Ti2Si4C5 [R-3m, rhombohedral], constrained to the Zr2Si4C5 lattice / DFT (r2SCAN) / density of states within about 0.4 eV of the Fermi energy 0.261 states/eV per atom